* GaAs (F-43m) with Zr on 6.25% of the Ga sites (1.4×10²¹ cm⁻³), periodic array of neutral dopants, at the undoped r2SCAN lattice, no spin-orbit coupling: DFT-r2SCAN (remark: not checked against measurements) average position of the lowest majority-spin Zr d state in the conduction band above E_VBM 1.34 eV, lowest majority-spin conduction-band Zr d level, bottom relative to E_VBM 1.11 eV, E_top − E_VBM of the lowest majority-spin Zr d resonance in the conduction band 1.50 eV, electron filling of the lowest-lying majority-spin zirconium d level within the conduction band 49 %, Zr weight of the lowest majority-spin Zr d level in the conduction band 67 %